Computed values

Compound; Case; Functional; Result
c-boron nitride; boron vacancy neighboring a sulfur atom occupying a nitrogen lattice site, spin-1/2 defect with charge -1 in a roughly C_3v configuration; PBEsol on HSE06 geometries; "net spin on all the B atoms 0.10 electrons; net spin on all the N atoms 0.61 electrons; net spin on all the S atoms 0.29 electrons"
4H-silicon carbide; chlorine atom occupying a carbon lattice site neighboring a boron atom occupying a carbon lattice site, 4H crystal, complex on hexagonal (h) and cubic (k) carbon sites, Q = +1, electron spin 1/2, roughly Cs geometry; HSE06; "net spin on all the B atoms 0.00 electrons; net spin on all the C atoms 0.29 electrons; net spin on all the Cl atoms 0.02 electrons; net spin on all the Si atoms 0.69 electrons"